{"compound": "HgMo₆S₈ Chevrel phase", "method": "r²SCAN", "density [g/cm³]": 6.11, "energy above competing phases [meV/atom]": 37, "cohesive energy [eV/atom]": 4.60, "states at Fermi level [per eV per atom]": 0.55}
{"compound": "palladium dioxide", "space_group": "P3̄m1", "method": "vdW-DF-cx", "exfoliation energy [meV/Å²]": 21.5}